TaF₅/SiH₃Cl thermal ALD of TaSi₂ (TaF₅ dosed first) on Si-terminated TaSi₂(101̄2), doses: 10 Pa for 2 s then 100 Pa for 10 s, with 5 s purges
functional: a mean-field microkinetic model on rev-vdW-DF2 (worse than guessing on published processes)
remark: this model missed its lab check; some by-products' volatility is assumed; saturation is unsure, as dense layers rebuild the surface; self-limited growth; the amount may depend on the film's assumed reach
net growth per cycle (GPC) of Si at 300 °C: 23 atoms/nm²
net growth per cycle (GPC) of Ta at 300 °C: 11 atoms/nm²
net growth per cycle (GPC) of Si at 400 °C: 22 atoms/nm²
net growth per cycle (GPC) of Ta at 400 °C: 11 atoms/nm²

thermal ALD of TiSi2 on Si-terminated C54-TiSi2(111) from Ti(CH3CH(CH3)O)4, then SiHCl3, then H2, doses: 10 Pa for 2 s then 100 Pa for 10 s then 100 Pa for 10 s, with 5 s purges
functional: a mean-field microkinetic model on rev-vdW-DF2 (worse than guessing on published processes)
remark: this model missed its lab check; the model has no sink for the precursor's carbon, so any that stays limits growth; saturation is unsure, as dense layers rebuild the surface; etching, with solid C favoured; that may be false, as this functional puts deposition too far uphill; the amount may depend on the film's assumed reach
net growth per cycle (GPC) of Si at 300 °C: -10 atoms/nm²
net growth per cycle (GPC) of Ti at 300 °C: -5.0 atoms/nm²
net growth per cycle (GPC) of Si at 400 °C: -10 atoms/nm²
net growth per cycle (GPC) of Ti at 400 °C: -5.0 atoms/nm²

thermal ALD of WSi2 on Si-terminated tetragonal WSi2(112) from W((CH3)3CN)2(N(CH3)2)2, then SiH2I2, doses: 10 Pa for 2 s then 100 Pa for 10 s, with 5 s purges
functional: a mean-field microkinetic model on rev-vdW-DF2 (worse than guessing on published processes)
remark: this model missed its lab check; growth from the precursor alone may be false; the model has no sink for the precursor's carbon, so any that stays limits growth; saturation is unsure, as dense layers rebuild the surface; no growth of WSi2, with solid Si3N4 favoured; that may be false, as this functional puts deposition too far uphill; not yet steady
net growth per cycle (GPC) of Si at 300 °C: 0.00 atoms/nm²
net growth per cycle (GPC) of W at 300 °C: 0.00 atoms/nm²